Simulation summary

compound, space group, method, theoretical band gap [eV]
BaMgGa3, "I-4m2, #119", r²SCAN+rVV10, 0.00
NaReO4, "I4_1/a, #88", HSE06 hybrid DFT, 5.14